DFT results

Q: What does rev-vdW-DF2 on r2SCAN+rVV10 geometries give for one H2 molecule on free-standing monolayer 1H-WSe2 with two Se vacancies, one in each face and as close as they can be (remark: r2SCAN+rVV10 missed its lab check on the few such cases measured; one such state, which may not be the lowest)?
A: The energy relative to the free gas (dissociated and chemisorbed) is -0.33 eV.

Task: estimate the PBE0-D3(BJ)//ωB97X-D3(BJ) result for the gas-phase dissociative electron attachment e⁻ + NbBr → Nb + Br⁻ (remark: not checked against measurements).
Answer: thermochemical threshold energy at 0 K 0.59 eV

Task: estimate the PBEsol ΔSCF on r2SCAN+rVV10 geometries result for a surface W atom (bonded to H and 10 W, and to C of the adsorbate; 0.1 Å above the adsorbate-free surface's top heavy atom; one of 2 alike) beside reacted SiH3(NiPr2) (split into C6H16NSi (on W) and H (on W)) on pristine tungsten (110) substrate (adsorption density 0.88 nm⁻²) (remark: its lab check passed, but had no case like this; other products may be lower).
Answer: core-level W 4f7/2 binding energy (from the Fermi level, calibrated to one measured line) 31.23 eV and core-level W 4f7/2 binding-energy shift (relative to the substrate's own line) -0.16 eV

Task: estimate the optB88-vdW//rev-vdW-DF2 result for the elementary step BH₂OC(CH₃)(CHC(CH₃)(O))(ads) → acac(ads) + BH₂(ads) on the Mo(110) surface (acac: acetylacetonate) (remark: the same calculation in rev-vdW-DF2 missed its lab check).
Answer: activation barrier from the adsorbed reactant 0.49 eV and energy of the transition state relative to the gas-phase reactant -2.72 eV